DFT results

Within RPBE + harmonic transition-state theory on rescaled r²SCAN geometries and vibrations, Cl$_\text{i}$ migration in NbN [P$\bar{6}$m2, No. 187] (Cl on the N site with that atom kicked out in the ground state, along the fastest diffusion direction, [001], HCl and H$_2$ at 1 bar each, assuming a dilute solution and no compound formation) (remark: not checked against measurements; the small cell strains the interstitial, raising its energy; the small cell strains the saddle, raising its energy; a lower path may have been missed; reaching this path from the most stable site may cost more) is found to have a log10 permeability in atoms/(m·s) at 100 °C of -148.7, a log10 permeability in atoms/(m·s) at 400 °C of -74.8 and a log10 permeability in atoms/(m·s) at 800 °C of -40.4.

Within r²SCAN + harmonic transition-state theory, P$_\text{i}$ migration in Ta$_2$N [P$\bar{3}$1m, No. 162] (resting configuration: P substituting for N, displaced N atom pushed off its site, maximum-diffusivity direction within the (001) plane, P_PH$_3$ = P_H$_2$ = 1 bar, dilute solution assumed, no compound formed) (remark: not checked against measurements; the lowest interstitial has a host atom off its site, which may take a high barrier to reach; in the undisturbed crystal it would dissolve less, bind to vacancies more strongly and perhaps move faster; one saddle of the network is mostly a move of host atoms, with an assumed prefactor; reaching this path from the most stable site may cost more) is found to have a log10 permeability in atoms/(m·s) at 100 °C of -43.5, a log10 permeability in atoms/(m·s) at 400 °C of -14.1 and a log10 permeability in atoms/(m·s) at 800 °C of -0.3.

Within r²SCAN+rVV10 + harmonic transition-state theory on rescaled r²SCAN geometries and vibrations, F$_\text{i}$ migration in Os [P6$_3$/mmc, No. 194] (along [001], where transport is fastest, 1 bar F$_2$ atmosphere, treated as an ideal dilute solution without compound formation) (remark: not checked against measurements; reaching this path from the most stable site may cost more) is found to have a log10 permeability in atoms/(m·s) at 100 °C of -64.0, a log10 permeability in atoms/(m·s) at 400 °C of -27.3 and a log10 permeability in atoms/(m·s) at 800 °C of -10.3.

B$_\text{i}$ migration in ScAl [Pm$\bar{3}$m, No. 221] (p(B$_2$H$_6$) = p(H$_2$) = 1 bar, assuming a dilute solution and no compound formation) was studied in r²SCAN + harmonic transition-state theory (remark: not checked against measurements; the whole cell distorts at a saddle, so it may depend much on the cell's size), where its log10 permeability in atoms/(m·s) at 100 °C equals 5.9.

B$_\text{i}$ migration in PtAl$_2$ [Fm$\bar{3}$m, No. 225] (B replacing Pt at rest, the Pt atom kicked out, gas reference B$_2$H$_6$ and H$_2$ at 1 bar each, dilute, no compounds formed) was studied in r²SCAN+rVV10 + harmonic transition-state theory on rescaled r²SCAN geometries and vibrations (remark: not checked against measurements; the lowest interstitial has a host atom off its site, which may take a high barrier to reach; in the undisturbed crystal it would dissolve less, bind to vacancies much more strongly and perhaps move faster; reaching this path from the most stable site may cost more; beyond the dilute limit, so only a formal value), where its log10 permeability in atoms/(m·s) at 800 °C equals 15.5.

P$_\text{i}$ migration in Ni$_2$Al$_3$ [P$\bar{3}$m1, No. 164] (resting configuration: P substituting for Al, displaced Al atom pushed off its site, maximum-diffusivity direction within the (001) plane, P_PH$_3$ = P_H$_2$ = 1 bar, dilute solution assumed, no compound formed) was studied in r²SCAN+rVV10 + harmonic transition-state theory on rescaled r²SCAN geometries and vibrations (remark: not checked against measurements; one saddle of the network is mostly a move of host atoms, with an assumed prefactor), where its log10 permeability in atoms/(m·s) at 100 °C equals 1.8 and its log10 permeability in atoms/(m·s) at 400 °C equals 11.4.

Cl$_\text{i}$ migration in VN [P$\bar{6}$m2, No. 187] (in its stable configuration Cl displaces N and occupies its site, along [001], where diffusion is fastest, Cl$_2$ pressure of 1 bar, dilute limit assumed, compound formation neglected) was studied in PBEsol + harmonic transition-state theory on rescaled r²SCAN geometries and vibrations (remark: not checked against measurements; the lowest interstitial has a host atom off its site, which may take a high barrier to reach; in the undisturbed crystal it would dissolve less, bind to vacancies much more strongly and perhaps move faster; the small cell strains the interstitial, raising its energy; the small cell strains the saddle, raising its energy; one saddle of the network is mostly a move of host atoms, with an assumed prefactor; a lower path may have been missed), where its log10 permeability in atoms/(m·s) at 100 °C equals -162.3, its log10 permeability in atoms/(m·s) at 400 °C equals -82.0 and its log10 permeability in atoms/(m·s) at 800 °C equals -44.7.

Within RPBE + harmonic transition-state theory on rescaled r²SCAN geometries and vibrations, C$_\text{i}$ migration in Pd$_2$Si [P$\bar{6}$2m, No. 189] (along the [001] axis of most rapid transport, exposed to CH$_4$ and H$_2$ at 1 bar each, treated as a dilute solid solution with no compound precipitation) (remark: not checked against measurements; one saddle of the network is mostly a move of host atoms, with an assumed prefactor; one hop wasn't confirmed by a DFT saddle, so a barrier may be higher) is found to have a log10 permeability in atoms/(m·s) at 100 °C of -35.4, a log10 permeability in atoms/(m·s) at 400 °C of -7.5 and a log10 permeability in atoms/(m·s) at 800 °C of 5.7.